{"compound": "PtInF₆", "space_group": "C2/m", "system": "Sn-on-In substitution (Sn(In)), on 1 of 4 sublattice sites", "method": "HSE06+D3(BJ)", "remark": "doubtful: it relaxed to a cell whose proportions differ from the given one's by over 8%", "density of states within about 0.4 eV of the Fermi energy [states/eV per atom]": 0.176}
{"compound": "MoPtPd", "space_group": "Imm2", "method": "HISS", "density of states within about 0.2 eV of the Fermi energy [states/eV per atom]": 0.455, "average electron speed at the Fermi level [10⁵ m/s]": 6.329}